{"formula": "D022 niobium trialuminide", "xc": "RPA@r2SCAN", "energy relative to the Pm-3m structure [meV/atom]": -184.5}
{"formula": "intermetallic Au₃Cu", "sg": "#139", "xc": "RPA@r2SCAN", "energy relative to the Pm-3m structure [meV/atom]": 0.12}